HgNa2GeO4 [C2/c]
functional: DD-RSH-CAM with spin-orbit coupling
theoretical excess of the least direct gap over the band gap by DD-RSH-CAM: 0.08 eV

GaFeNb4(112) slab [P4/mcc]
functional: r2SCAN meta-GGA
surface energy: 2.4 J/m²

Al3TaZrSc [R3m]
functional: a learned potential, on a structure that the potential relaxed and DFT didn't
volume by a learned potential, on a structure that it relaxed and DFT didn't: 18.58 Å³ per atom
formation energy by a learned potential, on a structure that it relaxed and DFT didn't: -0.417 eV per atom
energy above rivals by a learned potential, on a structure that it relaxed and DFT didn't: 35 meV per atom

GaNaTe2 [I4/mcm]
functional: r2SCAN+rVV10
formation energy: -0.7 eV per atom

AlSF [P42/mmc]
functional: r2SCAN meta-GGA
bulk modulus: 125 GPa

TlBaMg2VO12P2 [P-3]
functional: r2SCAN+rVV10
volume: 13 Å³ per atom

Ga3Ni2CoTi3 [P-6]
functional: r2SCAN meta-GGA
theoretical band gap: 0.0 eV

Bi2Sr5O2 [Ima2]
functional: HSE06 hybrid DFT
theoretical least direct gap: 1.60 eV

Sr3Ga2O6 [I4/mmm]
functional: r2SCAN+rVV10
shear modulus: 63 GPa
Young's modulus: 163 GPa

Ir16Y7LiO48 [Cm]
functional: r2SCAN meta-GGA
theoretical band gap: 0.0 eV

NiTb4Li [P4/mcc]
functional: r2SCAN meta-GGA
volume: 26 Å³ per atom

In2Ti2O7 [C2/m], interstitial Cl
functional: the study of a defect (r2SCAN, against HSE06's band edges)
defect's formation energy in mid-gap, under the growth that favours it: 2.58 eV
mid-gap cost of interstitial Cl from its element: 1.38 eV

TiPbI6 [P-31c]
functional: r2SCAN meta-GGA
electronic permittivity by r2SCAN: 7.37

SiO2 [C2/m], interstitial Na
functional: the study of a defect (r2SCAN, against HSE06's band edges)
defect's formation energy in mid-gap, under the growth that favours it: -0.76 eV
mid-gap cost of interstitial Na from its element: -1.78 eV

WO2 [I4/m]
functional: r2SCAN meta-GGA
net magnetic moment: 0.0 μB per atom

NdGeC6 [P6/mmm]
functional: r2SCAN+D4
volume: 12 Å³ per atom